| Compound | Space group | Case | Theory | Quadrupole coupling eQVzz/h of ¹⁷O [MHz] | Net spin on the atom (in its Voronoi cell) [electrons] |
|---|---|---|---|---|---|
| α-Al2O3 | R-3c | La on Al's site next to interstitial Cu, charge +3, spin 1, about C1 symmetry, nucleus: O with 1 Cu at 1.91 Å and 4 Al at 1.95 to 2.11 Å, 1.91 Å from the atom with the most spin | r2SCAN on HSE06 geometries | -3.63 | 0.170 |